Calculated properties

rhombohedral LaAlB2O6 (space group R-3, no. 148)
functional: TASK
calculated widest band gap in the vicinity of the Fermi level: 6.013 eV
calculated energy gap between occupied and unoccupied states: 6.013 eV

rhombohedral Pb3CdTe4 (space group R-3m, no. 166), neutral cadmium antisite on the tellurium site (Cd(Te)) (next to 3 Cd and 3 Pb), 32-atom supercell
functional: HSE
calculated widest band gap in the vicinity of the Fermi level: 0.577 eV
calculated energy gap between occupied and unoccupied states: 0.000 eV